Calculated properties

* freestanding ZrO2 membrane with (010) faces and 6 cation layers, derived from the polar oIII polymorph (Pca2_1), polar axis c, with 1 × (O replaced by 2 F) on each face per 27 Å² cell: one-shot HSE06 on r2SCAN+rVV10 orbitals and geometries (remark: not checked against measurements) surface energy (mean of both faces, relative to the crystal and free HF and H2O at 0 K) 0.30 J/m², energy with respect to the bulk monoclinic (P21/c) phase and isolated HF and H2O molecules at 0 K 145.6 meV per cation, energy of the parent bulk crystal relative to the bulk monoclinic (P21/c) phase 62.4 meV per cation, ΔE_rxn per O exchanged for 2 F (clean-slab reference, HF consumed, H2O formed, negative if favored) -2.426 eV, change in ionization potential relative to the bare film (from the bulk VBM, averaged over both surfaces) 1.21 eV
* fcc Ir in Fm-3m, r2SCAN structure: HSE06 + Boltzmann transport with a constant mean free path (remark: not checked against measurements) transverse orbital magnetoresistance Δρ/ρ at Bλ = 100 T nm (averaged over three axes) 0.37 %, transverse orbital magnetoresistance Δρ/ρ at Bλ = 1000 T nm (averaged over three axes) 15 %, orbital magnetoresistance with field parallel to current (average of three axes, B times mean free path = 100 T nm) 0.15 %, orbital magnetoresistance with field parallel to current (average of three axes, B times mean free path = 1000 T nm) 5.9 %
* adsorbate-free rutile-type SnO2(110), ligand transfer O* + CCl4 → O-CCl3* + Cl*, which hands Cl to a top Sn atom (originally bonded to 5 O), 1.29 nm² cell: r2SCAN+rVV10 (remark: sensitive to the slab's thickness; the saddle covers only part of the step; the saddle may be that of another motion) TS Bader partial charge on the reacting Sn atom 2.53 e, TS Bader partial charge on the reacting O atom -1.25 e, TS Bader partial charge on the reacting C atom 0.49 e, TS Bader partial charge on the reacting Cl atom -0.63 e
* thermal ALD of RuSi on Ru/Si-terminated CsCl-type RuSi(110) from Ru(Me-amd)2(CO)2, then SiHCl3, then H2, doses: 10 Pa for 2 s then 100 Pa for 10 s then 100 Pa for 10 s, with 5 s purges, Me-amd: N,N'-dimethylacetamidinate: a mean-field microkinetic model on rev-vdW-DF2 (worse than guessing on published processes) (remark: this model missed its lab check; growth from the precursor alone may be false; the model has no sink for the precursor's carbon, so any that stays limits growth; some by-products' volatility is assumed; saturation is unsure, as dense layers rebuild the surface; no growth of RuSi, with solid Si3N4 favoured; that may be false, as this functional puts deposition too far uphill) net Ru GPC at 200 °C 0.12 atoms/nm², net Si GPC at 200 °C 0.17 atoms/nm²
* Cu solute at the (10-12)[1-210] STGB in hcp Ru, substituting for Ru, 1.46 solute atoms per nm²: PBEsol + Landauer transport (remark: the same calculation in r2SCAN missed its lab check on pure metals' clean boundaries; may not be converged) solute-induced increase in specific grain boundary resistance -0.009 fΩ m², specific resistance (resistance × area) 0.535 fΩ m², mean electron reflection probability 48.1 %, Landauer conductance per unit area 0.8989 ×10¹⁵ S/m²
* ZnInGaO4 in R3m, Sb on Ga's site, ordered model, neutral, 1e20 defects/cm³, averaged over directions: r2SCAN + T-matrix and Boltzmann transport (remark: this method missed its lab check; the real, disordered material conducts heat much less well; rough, as an atom is too loosely held to be harmonic) phonon thermal conductivity at 300 K with mean free paths limited to 20 nm by boundary scattering 4.75 W/(m·K), phonon thermal conductivity at 300 K with mean free paths limited to 100 nm by boundary scattering 7.46 W/(m·K), phonon thermal conductivity at 300 K with mean free paths limited to 1000 nm by boundary scattering 10.6 W/(m·K)
* clean (111) surface of copper, reaction [C4H8S]H* + RuO4 → [C4H8S]ORuO2(OH)* at a full inhibitor layer of butanethiol (bound by BuSH → C4H9S* + ½ H2; 6.1 per nm²), 1.48 nm² cell, gas at 10 Pa: transition-state theory on rev-vdW-DF2//r2SCAN+rVV10 (remark: not checked against measurements; an unconfirmed saddle; the adsorbed precursor is ionized, so this holds only at about one per cell; with estimated vibrations) log10 of the forward rate constant from the adsorbed state (s⁻¹) at 250 °C 0.6
* Mo on Ti's site in amorphous Ti47N33O20, mean over sites: r2SCAN (remark: not checked against measurements; a learned potential made the glass; the electronic state varies in some hops; sites were chosen for an easy hop of the host's atom) E_m (hop into adjacent Ti vacancy) 1.50 eV, E_a(vacancy hop) − E_a(Ti self-hop), from barrier difference minus vacancy binding 0.75 eV
* SeH + Cl channel of gas-phase SeHCl dissociation: r2SCAN-D4//ωB97X-D3(BJ) (remark: not checked against measurements) bond strength (BDE, 0 K) 2.53 eV
* the reaction AlH(CH3)2Cl* + Cu* → AlH(CH3)Cl* + Cu(CH3)* on Al-terminated θ-CuAl2(001): harmonic transition-state theory on rev-vdW-DF2 (remark: this method missed its lab check on barriers; further bonds break past the saddle) log10 of the reverse rate constant in s⁻¹ at 300 °C, per site at unit coverages 4.1
* 4H-CSi, Mn substitutional on Si (Mn_Si), on the quasi-cubic site of Si, net spin 3 μB at charge 0 and 4 μB at charge -1: HISS (remark: such values missed their lab check) relaxation energy in charge state 0, from the equilibrium geometry of charge state -1 0.34 eV, Huang–Rhys S of the final charge state 0 after a vertical transition at the geometry of charge state -1 4.5, accepting-mode phonon energy ħΩ for charge state 0, along the 0/-1 configuration coordinate 66 meV, relaxation energy in charge state -1, from the equilibrium geometry of charge state 0 0.37 eV, Huang–Rhys S of the final charge state -1 after a vertical transition at the geometry of charge state 0 4.7, accepting-mode phonon energy ħΩ for charge state -1, along the 0/-1 configuration coordinate 70 meV
* the reaction Ti(NH)Br4* → Ti(HBr)NBr3* on N/Ti-terminated TiN(100): r2SCAN+rVV10//rev-vdW-DF2 (remark: this method puts whole depositions too far uphill) ΔE_rxn (species adsorbed separately) 1.50 eV